{"compound": "SrCuP", "space_group": "P63/mmc, hexagonal", "method": "r2SCANh", "computed minimum vertical gap between the valence and conduction bands [eV]": 1.28, "bandgap calculated with spin–orbit coupling (SOC) [eV]": 0.44, "density [g/cc]": 4.87, "energy above the convex hull of competing phases [meV/atom]": -145}
{"compound": "Co3AlSi5", "space_group": "C2/c", "system": "(11-2) surface, no spin", "method": "r2SCAN", "work function Φ [eV]": 4.97}
{"compound": "FeCo6Ga5(11-20) surface", "space_group": "P-3m1, trigonal", "method": "r2SCAN", "remark": "on (11−20), next to Co, Fe and Ga", "E_a(N2(g) dissociative adsorption, r2SCAN) [eV]": 2.01, "DFT-r2SCAN reaction barrier for N2 dissociation from the adsorbed molecular precursor [eV]": 2.62, "r²SCAN transition state energy for dissociative chemisorption of N2 [eV]": 2.006}
{"compound": "ordered Hf0.5Zr1.5C", "space_group": "P-3m1, trigonal", "method": "r2SCAN", "density [g/cc]": 7.69, "energy above the convex hull of competing phases [meV/atom]": 53, "E_coh [eV/atom]": 7.14, "DOS(E_F) [per eV per atom]": 0.55}